DFT results

According to PBEsol on r²SCAN geometries, an Rh atom dissolved interstitially in amorphous LaAlO3 (q = 0, ensemble mean over amorphous models, lowest-energy site in each) (remark: not checked against measurements; a learned potential made the glass) has a solution energy (against bulk Rh) of 2.82 eV and a solution energy (against a free Rh atom) of -3.86 eV.